{"formula": "amorphous SiO2 surface with OH at an areal density of 4.1 nm⁻²", "case": "N atom (in C3H8HfN; bonded to 2 C and Hf) of the adsorbed product of the step O-H* + (O)2Hf(NEtMe)2* → (O)3Hf(NEtMe)* + HNEtMe (earlier: Hf(NEtMe)4 binds at O-H and loses NEtMe as HNEtMe, then the grafted group loses NEtMe as HNEtMe to another O-H), coverage 0.69 per nm²", "xc": "HSE06 ΔSCF on r²SCAN+rVV10 geometries", "remark": "its lab check passed, but had no case like this; one small patch, and a learned potential made the glass; the surface is metastable, as it has a lower form; the product may have lower forms", "N 1s core-level binding energy (CLBE, from the surface's pre-adsorption vacuum level, aligned to one measured peak) [eV]": 403.73}